RaSrHfSnO6 (space group F-43m) was studied in r²SCAN, where its nearest neighbours (Sn–O) equals 2.07 Å, its nearest neighbours (Hf–O) equals 2.08 Å, its nearest neighbours (Ra–O) equals 2.93 Å and its nearest neighbours (Sr–O) equals 2.93 Å.
Within r²SCAN, Sc₄Mg₃Co₂ (space group #10) is found to have a nearest neighbours (Co–Co) of 2.33 Å, a nearest neighbours (Sc–Co) of 2.52 Å and a nearest neighbours (Mg–Co) of 2.97 Å.
Within r2SCAN+rVV10, NaAg₂PtCl₈ (space group #10) is found to have a nearest neighbours (Pt–Cl) of 2.33 Å, a nearest neighbours (Ag–Cl) of 2.51 Å and a nearest neighbours (Na–Cl) of 2.75 Å.
Within r²SCAN, Li₃MgHg₂ (space group #164) is found to have a nearest neighbours (Li–Hg) of 2.75 Å, a nearest neighbours (Li–Li) of 2.90 Å and a nearest neighbours (Li–Mg) of 2.93 Å.
Within r²SCAN, TaVW₁₄ (space group #65) is found to have a nearest neighbours (W–W) of 2.73 Å, a nearest neighbours (Ta–W) of 2.74 Å and a nearest neighbours (V–W) of 2.74 Å.
Mn₂TaGa (space group #225) was studied in r²SCAN, where its nearest neighbours (Mn–Ga) equals 2.66 Å and its nearest neighbours (Mn–Ta) equals 2.66 Å.
Within r2SCAN+rVV10, Cu₂TeCl₂ (space group #2) is found to have a nearest neighbours (Cu–Cl) of 2.27 Å and a nearest neighbours (Cu–Te) of 2.51 Å.
Y₅In₆ (space group #71) was studied in r²SCAN, where its nearest neighbours (In–In) equals 3.08 Å and its nearest neighbours (Y–In) equals 3.14 Å.